Compound & Space group & Case & Functional & Remark & Result \\
\hline
cobalt disilicide (CoSi2) & Fm-3m, No. 225 & free-standing (100) nanofilm (thickness 0.71 nm), 5 atomic layers, Si-terminated on both sides, ordered O adlayer of 7.1 atoms/nm² on the top surface, T = 300 K, transport along [011] & RPBE on rescaled r²SCAN geometries & not checked against measurements & ballistic conductance per width (Fermi level shifted by -0.2 eV) 6.04 G₀/nm; ballistic conductance per width (Fermi level shifted by -0.1 eV) 6.63 G₀/nm; ballistic conductance per width (Fermi level shifted by +0.1 eV) 5.71 G₀/nm; ballistic conductance per width (Fermi level shifted by +0.2 eV) 6.05 G₀/nm \\
platinum (Pt) & Fm-3m, No. 225 & free-standing (110) nanofilm (thickness 3.05 nm), 22 atomic layers thick, [1-10] transport direction, T = 300 K & PBEsol + non-self-consistent spin-orbit coupling & not checked against measurements & ballistic conductance per width (Fermi level shifted by -0.2 eV) 56.7 G₀/nm; ballistic conductance per width (Fermi level shifted by -0.1 eV) 57.4 G₀/nm; ballistic conductance per width (Fermi level shifted by +0.1 eV) 49.4 G₀/nm; ballistic conductance per width (Fermi level shifted by +0.2 eV) 46.3 G₀/nm \\
TiSi2 & Fddd & free-standing 0.87 nm thick (111) film, with a the shortest axis and c the longest, 14 atomic layers, both faces Si-terminated and cut 0.28 Å above the next Si layer, 300 K, current along [10-1] & r2SCAN & not checked against measurements; partly reconstructed from the ideal cut & ballistic conductance per width 4.55 G₀/nm; ballistic conductance per cross-sectional area 0.406 ×10¹⁵ S/m²; ratio to the bulk's ballistic conductance per area 0.698; ratio to the bulk's conductivity (at the same constant relaxation time) 0.377 \\
RuAl & Pm-3m & free-standing 0.78 nm thick (111) film, 9 atomic layers, both faces Al-terminated, with 6.5 Cl atoms/nm² adsorbed in an ordered layer on the top face, 300 K, current along [1-21] & RPBE on rescaled r²SCAN geometries & not checked against measurements & ballistic conductance per width 5.08 G₀/nm; ballistic conductance per cross-sectional area 0.502 ×10¹⁵ S/m²; ratio to the bulk's ballistic conductance per area 0.377; ratio to the bulk's conductivity (at the same constant relaxation time) 0.211; ratio to the clean film's ballistic conductance (along the same crystal direction) 0.973 \\
rhodium metal (Rh) & Fm-3m, No. 225 & free-standing (111) nanofilm (thickness 0.22 nm), 1-atomic-layer slab, [10-1] transport direction, 300 K & RPBE on rescaled r²SCAN geometries & not checked against measurements & ballistic conductance per width 9.32 G₀/nm; ballistic conductance per cross-sectional area 3.25 ×10¹⁵ S/m²; ratio to the bulk's ballistic conductance per area 1.44; ratio to the bulk's conductivity (at the same constant relaxation time) 1.50; share of the ballistic conductance in the majority spin channel 31 % \\
molybdenum phosphide (MoP) & P-6m2, No. 187 & free-standing (10-10) nanofilm (thickness 0.84 nm), 6-atomic-layer slab with inequivalent surfaces, ordered F overlayer adsorbed on the P-terminated top at a coverage of 9.7 atoms nm⁻², current in the [0001] direction at 300 K & RPBE on rescaled r²SCAN geometries & not checked against measurements & ballistic conductance per width (Fermi level shifted by -0.2 eV) 7.31 G₀/nm; ballistic conductance per width (Fermi level shifted by -0.1 eV) 8.02 G₀/nm; ballistic conductance per width (Fermi level shifted by +0.1 eV) 7.31 G₀/nm; ballistic conductance per width (Fermi level shifted by +0.2 eV) 5.82 G₀/nm \\
osmium (Os) & P63/mmc, No. 194 & free-standing (0001) nanofilm (thickness 2.38 nm), 11 atomic layers thick, [11-20] transport direction, T = 300 K & r2SCAN & not checked against measurements & ballistic conductance per width (Fermi level shifted by -0.2 eV) 38.5 G₀/nm; ballistic conductance per width (Fermi level shifted by -0.1 eV) 38.1 G₀/nm; ballistic conductance per width (Fermi level shifted by +0.1 eV) 38.4 G₀/nm; ballistic conductance per width (Fermi level shifted by +0.2 eV) 38.7 G₀/nm \\
tungsten carbide (WC) & P-6m2, No. 187 & free-standing (0001) nanofilm (thickness 4.97 nm), 35 atomic layers, W-terminated on both sides, T = 300 K, transport along [11-20] & RPBE on rescaled r²SCAN geometries & not checked against measurements; its bands differ slightly from the self-consistent ones & ballistic conductance per width (Fermi level shifted by -0.2 eV) 25.1 G₀/nm; ballistic conductance per width (Fermi level shifted by -0.1 eV) 22.4 G₀/nm; ballistic conductance per width (Fermi level shifted by +0.1 eV) 16.5 G₀/nm; ballistic conductance per width (Fermi level shifted by +0.2 eV) 14.6 G₀/nm \\
copper dialuminide (CuAl2) & I4/mcm, No. 140 & free-standing (110) nanofilm (thickness 2.83 nm), atomic layers: 27, termination: Al on Cu (both faces), unrelaxed first interlayer spacing: 0.77 Å, temperature: 300 K, current direction: [001] & r2SCAN & not checked against measurements & ballistic conductance per width (Fermi level shifted by -0.2 eV) 33.6 G₀/nm; ballistic conductance per width (Fermi level shifted by -0.1 eV) 35.2 G₀/nm; ballistic conductance per width (Fermi level shifted by +0.1 eV) 35.3 G₀/nm; ballistic conductance per width (Fermi level shifted by +0.2 eV) 34.5 G₀/nm \\
rhodium aluminide (RhAl) & Pm-3m, No. 221 & free-standing (111) nanofilm (thickness 1.8 nm), 21 atomic layers, Al-terminated on both sides, T = 300 K, transport along [10-1] & r2SCAN & not checked against measurements & ballistic conductance per width 10.4 G₀/nm; ballistic conductance per cross-sectional area 0.446 ×10¹⁵ S/m²; ratio to the bulk's ballistic conductance per area 1.08; ratio to the bulk's conductivity (at the same constant relaxation time) 0.798 \\
Mo3Si & Pm-3n & free-standing 0.46 nm thick (111) film, 7 atomic layers, both faces Si-terminated, 300 K, current along [1-21] & PBEsol + non-self-consistent spin-orbit coupling on rescaled r²SCAN geometries & not checked against measurements & ballistic conductance per width (Fermi level shifted by -0.2 eV) 1.25 G₀/nm; ballistic conductance per width (Fermi level shifted by -0.1 eV) 2.04 G₀/nm; ballistic conductance per width (Fermi level shifted by +0.1 eV) 2.57 G₀/nm; ballistic conductance per width (Fermi level shifted by +0.2 eV) 1.75 G₀/nm \\
Ru & P63/mmc & free-standing 0.64 nm thick (0001) film, 3 atomic layers, 300 K, current along [1-100] & PBEsol on rescaled r²SCAN geometries & not checked against measurements & ballistic conductance per width (Fermi level shifted by -0.2 eV) 11.7 G₀/nm; ballistic conductance per width (Fermi level shifted by -0.1 eV) 12.5 G₀/nm; ballistic conductance per width (Fermi level shifted by +0.1 eV) 13.5 G₀/nm; ballistic conductance per width (Fermi level shifted by +0.2 eV) 13.9 G₀/nm \\
titanium monosilicide (TiSi) & Pnma, No. 62 & free-standing (010) nanofilm (thickness 0.73 nm), 4 atomic layers thick, [001] transport direction, T = 300 K & PBEsol on rescaled r²SCAN geometries & not checked against measurements & ballistic conductance per width (Fermi level shifted by -0.2 eV) 3.45 G₀/nm; ballistic conductance per width (Fermi level shifted by -0.1 eV) 3.53 G₀/nm; ballistic conductance per width (Fermi level shifted by +0.1 eV) 3.66 G₀/nm; ballistic conductance per width (Fermi level shifted by +0.2 eV) 4.18 G₀/nm \\
iridium (Ir) & Fm-3m, No. 225 & free-standing (110) nanofilm (thickness 0.68 nm), 5 atomic layers thick, top surface covered by an ordered chlorine overlayer at 9.5 atoms nm⁻², T = 300 K, current ∥ [1-10] & RPBE on rescaled r²SCAN geometries & not checked against measurements; functionals differ widely on its moments; the adsorbed atoms are so close that they probably repel and overlap & ballistic conductance per width 14.2 G₀/nm; ballistic conductance per cross-sectional area 1.61 ×10¹⁵ S/m²; ratio to the bulk's ballistic conductance per area 0.806; ratio to the bulk's conductivity (at the same constant relaxation time) 0.501; ratio to the clean film's ballistic conductance (along the same crystal direction) 0.975 \\
platinum silicide (PtSi) & Pnma, No. 62 & free-standing (010) nanofilm (thickness 0.72 nm), 4 atomic layers thick, [100] transport direction, T = 300 K & PBEsol + non-self-consistent spin-orbit coupling on rescaled r²SCAN geometries & not checked against measurements & ballistic conductance per width 4.35 G₀/nm; ballistic conductance per cross-sectional area 0.468 ×10¹⁵ S/m²; ratio to the bulk's ballistic conductance per area 1.04; ratio to the bulk's conductivity (at the same constant relaxation time) 0.572 \\
Al1 Ir1 & Pm-3m, No. 221 & free-standing (100) nanofilm (thickness 1.05 nm), 7 atomic layers, Al-terminated on both sides, T = 300 K, transport along [010] & RPBE on rescaled r²SCAN geometries & not checked against measurements & ballistic conductance per width 7.45 G₀/nm; ballistic conductance per cross-sectional area 0.544 ×10¹⁵ S/m²; ratio to the bulk's ballistic conductance per area 1.58; ratio to the bulk's conductivity (at the same constant relaxation time) 1.09; share of the ballistic conductance in the majority spin channel 64 % \\
NiAl & Pm-3m & free-standing 0.72 nm thick (100) film, 5 atomic layers, both faces Al-terminated, with 6.1 O atoms/nm² adsorbed in an ordered layer on the top face, 300 K, current along [011] & RPBE on rescaled r²SCAN geometries & not checked against measurements & ballistic conductance per width 8.35 G₀/nm; ballistic conductance per cross-sectional area 0.888 ×10¹⁵ S/m²; ratio to the bulk's ballistic conductance per area 0.890; ratio to the bulk's conductivity (at the same constant relaxation time) 0.654 \\
Al1 Mo3 & Pm-3n, No. 223 & free-standing (111) nanofilm (thickness 0.75 nm), 11 atomic layers, Al-terminated on both sides, T = 300 K, transport along [10-1] & RPBE on rescaled r²SCAN geometries & not checked against measurements & ballistic conductance per width 2.20 G₀/nm; ballistic conductance per cross-sectional area 0.225 ×10¹⁵ S/m²; ratio to the bulk's ballistic conductance per area 0.460; ratio to the bulk's conductivity (at the same constant relaxation time) 0.114 \\
nickel disilicide (NiSi2) & Fm-3m, No. 225 & free-standing (100) nanofilm (thickness 0.45 nm), 3 atomic layers, Si-terminated on both sides, T = 300 K, transport along [001] & r2SCAN & not checked against measurements & ballistic conductance per width 8.59 G₀/nm; ballistic conductance per cross-sectional area 1.48 ×10¹⁵ S/m²; ratio to the bulk's ballistic conductance per area 2.84; ratio to the bulk's conductivity (at the same constant relaxation time) 3.91 \\
TiN & Fm-3m & free-standing 0.61 nm thick (111) film, 5 atomic layers, both faces Ti-terminated, 300 K, current along [1-21] & PBEsol on rescaled r²SCAN geometries & not checked against measurements & ballistic conductance per width (Fermi level shifted by -0.2 eV) 6.70 G₀/nm; ballistic conductance per width (Fermi level shifted by -0.1 eV) 6.23 G₀/nm; ballistic conductance per width (Fermi level shifted by +0.1 eV) 5.29 G₀/nm; ballistic conductance per width (Fermi level shifted by +0.2 eV) 5.85 G₀/nm \\
tantalum mononitride (TaN) & P-6m2, No. 187 & free-standing (0001) nanofilm (thickness 1.01 nm), 7 atomic layers, Ta-terminated on both sides, T = 300 K, transport along [11-20] & PBEsol + non-self-consistent spin-orbit coupling on rescaled r²SCAN geometries & not checked against measurements; functionals differ widely on its moments & ballistic conductance per width 8.26 G₀/nm; ballistic conductance per cross-sectional area 0.637 ×10¹⁵ S/m²; ratio to the bulk's ballistic conductance per area 33.5; ratio to the bulk's conductivity (at the same constant relaxation time) 32.5 \\
copper (Cu) & Fm-3m, No. 225 & free-standing (111) nanofilm (thickness 1.86 nm), 9 atomic layers thick, top surface covered by an ordered fluorine overlayer at 9 atoms nm⁻², T = 300 K, current ∥ [1-21] & PBEsol on rescaled r²SCAN geometries & not checked against measurements & ballistic conductance per width 23.8 G₀/nm; ballistic conductance per cross-sectional area 0.995 ×10¹⁵ S/m²; ratio to the bulk's ballistic conductance per area 0.875; ratio to the bulk's conductivity (at the same constant relaxation time) 0.735; ratio to the clean film's ballistic conductance (along the same crystal direction) 0.896 \\
cobalt aluminide (CoAl) & Pm-3m, No. 221 & free-standing (110) nanofilm (thickness 1.2 nm), 6 atomic layers thick, [1-10] transport direction, T = 300 K & r²SCAN on rescaled PBEsol geometries & not checked against measurements & ballistic conductance per width 6.56 G₀/nm; ballistic conductance per cross-sectional area 0.425 ×10¹⁵ S/m²; ratio to the bulk's ballistic conductance per area 1.12; ratio to the bulk's conductivity (at the same constant relaxation time) 0.950 \\
tantalum metal (Ta) & Im-3m, No. 229 & free-standing (110) nanofilm (thickness 1.17 nm), 5 atomic layers thick, top surface covered by an ordered oxygen overlayer at 6.5 atoms nm⁻², T = 300 K, current ∥ [1-1-1] & PBEsol + non-self-consistent spin-orbit coupling on rescaled r²SCAN geometries & not checked against measurements & ballistic conductance per width 15.1 G₀/nm; ballistic conductance per cross-sectional area 1.01 ×10¹⁵ S/m²; ratio to the bulk's ballistic conductance per area 0.557; ratio to the bulk's conductivity (at the same constant relaxation time) 0.306; ratio to the clean film's ballistic conductance (along the same crystal direction) 0.761 \\
Al & Fm-3m & free-standing 2.99 nm thick (100) film, 15 atomic layers, 300 K, current along [011] & RPBE on rescaled r²SCAN geometries & not checked against measurements & ballistic conductance per width 52.4 G₀/nm; ballistic conductance per cross-sectional area 1.33 ×10¹⁵ S/m²; ratio to the bulk's ballistic conductance per area 0.923; ratio to the bulk's conductivity (at the same constant relaxation time) 0.855 \\
molybdenum disilicide (MoSi2) & I4/mmm, No. 139 & free-standing (001) nanofilm (thickness 0.78 nm), 6 atomic layers thick, terminated on each side by Si 1.29 Å above the next Mo plane before relaxation, ordered top-side O adsorption at 9.7×10¹⁴ atoms/cm², [110] transport at 300 K & PBEsol on rescaled r²SCAN geometries & not checked against measurements; partly reconstructed from the ideal cut & ballistic conductance per width 2.99 G₀/nm; ballistic conductance per cross-sectional area 0.297 ×10¹⁵ S/m²; ratio to the bulk's ballistic conductance per area 2.44; ratio to the bulk's conductivity (at the same constant relaxation time) 1.36 \\
Al1 Pt1 & P213, No. 198 & free-standing (100) nanofilm (thickness 0.24 nm), thickness: 2 atomic layers, termination on both faces: Al/Pt cut 0.92 Å above the next Al/Pt layer, temperature: 300 K, current direction: more conductive in-plane <100> & PBEsol + non-self-consistent spin-orbit coupling on rescaled r²SCAN geometries & not checked against measurements & ballistic conductance per width (Fermi level shifted by -0.2 eV) 3.85 G₀/nm; ballistic conductance per width (Fermi level shifted by -0.1 eV) 3.93 G₀/nm; ballistic conductance per width (Fermi level shifted by +0.1 eV) 4.04 G₀/nm; ballistic conductance per width (Fermi level shifted by +0.2 eV) 4.08 G₀/nm \\
molybdenum (Mo) & Im-3m, No. 229 & free-standing (100) nanofilm (thickness 1.1 nm), 7 atomic layers thick, top surface covered by an ordered nitrogen overlayer at 10.1 atoms nm⁻², T = 300 K, current ∥ [011] & RPBE on rescaled r²SCAN geometries & not checked against measurements & ballistic conductance per width (Fermi level shifted by -0.2 eV) 11.0 G₀/nm; ballistic conductance per width (Fermi level shifted by -0.1 eV) 10.9 G₀/nm; ballistic conductance per width (Fermi level shifted by +0.1 eV) 12.1 G₀/nm; ballistic conductance per width (Fermi level shifted by +0.2 eV) 11.6 G₀/nm \\
NiSi & Pnma & free-standing 1.84 nm thick (010) film, 11 atomic layers, with 3.5 O atoms/nm² adsorbed in an ordered layer on the top face, 300 K, current along [100] & RPBE on rescaled r²SCAN geometries & not checked against measurements & ballistic conductance per width 11.3 G₀/nm; ballistic conductance per cross-sectional area 0.468 ×10¹⁵ S/m²; ratio to the bulk's ballistic conductance per area 0.734; ratio to the bulk's conductivity (at the same constant relaxation time) 0.520; ratio to the clean film's ballistic conductance (along the same crystal direction) 0.792 \\
gold (Au) & Fm-3m, No. 225 & free-standing (111) nanofilm (thickness 0.24 nm), 1-atomic-layer slab, [1-21] transport direction, 300 K & PBEsol on rescaled r²SCAN geometries & not checked against measurements & ballistic conductance per width (Fermi level shifted by -0.2 eV) 2.71 G₀/nm; ballistic conductance per width (Fermi level shifted by -0.1 eV) 2.83 G₀/nm; ballistic conductance per width (Fermi level shifted by +0.1 eV) 2.91 G₀/nm; ballistic conductance per width (Fermi level shifted by +0.2 eV) 2.95 G₀/nm \\
zirconium mononitride (ZrN) & Fm-3m, No. 225 & free-standing (100) nanofilm (thickness 1.83 nm), 8 atomic layers thick, [011] transport direction, T = 300 K & RPBE on rescaled r²SCAN geometries & not checked against measurements & ballistic conductance per width 23.8 G₀/nm; ballistic conductance per cross-sectional area 1.00 ×10¹⁵ S/m²; ratio to the bulk's ballistic conductance per area 0.899; ratio to the bulk's conductivity (at the same constant relaxation time) 0.827 \\
niobium arsenide (NbAs) & I41md, No. 109 & free-standing (100) nanofilm (thickness 0.69 nm), 4 atomic layers thick, top surface covered by an ordered hydrogen overlayer at 2.4 atoms nm⁻², T = 300 K, current ∥ [001] & r2SCAN & not checked against measurements; a slightly lower magnetic state may exist & ballistic conductance per width (Fermi level shifted by -0.2 eV) 0.875 G₀/nm; ballistic conductance per width (Fermi level shifted by -0.1 eV) 1.57 G₀/nm; ballistic conductance per width (Fermi level shifted by +0.1 eV) 2.36 G₀/nm; ballistic conductance per width (Fermi level shifted by +0.2 eV) 2.06 G₀/nm \\